Computed values

We ran r2SCAN+rVV10 on Cs3 Ge4 Pt1 (Pmmn, no. 59) and found that its maximum-to-median ratio of the three principal plasma frequencies is 3.8.

We ran r2SCAN+rVV10 on Bi1 La1 Lu1 O2 (Imma, no. 74) and found that its maximum-to-median ratio of the three principal plasma frequencies is 1.1.

When KMo3Se9 (P1) is calculated with r2SCAN+rVV10, the maximum-to-median ratio of the three principal plasma frequencies is 5.1.

We ran derived from a sum over the Fermi surface (r2SCAN on LDA's structure, without spin-orbit coupling) on Ac2 B2 La4 N7 (C2/m, no. 12) and found that its maximum-to-median ratio of the three principal plasma frequencies is 2.9.

We ran r2SCAN+rVV10 on NiNb2S5 (Cmcm) and found that its maximum-to-median ratio of the three principal plasma frequencies is 2.5.

When K1 P2 (Cmcm, no. 63) is calculated with r2SCAN+rVV10, the maximum-to-median ratio of the three principal plasma frequencies is 3.6.

When K2 Mo5 S6 V1 (Pm, no. 6) is calculated with DFT-PBE, the maximum-to-median ratio of the three principal plasma frequencies is 9.9.

When Ca2 Li1 N2 Ni1 (Pmmm, no. 47) is calculated with r2SCAN+rVV10, the maximum-to-median ratio of the three principal plasma frequencies is 6.5.

We ran r2SCAN+rVV10 on C6 I9 Y8 (C2/m, no. 12) and found that its maximum-to-median ratio of the three principal plasma frequencies is 5.2.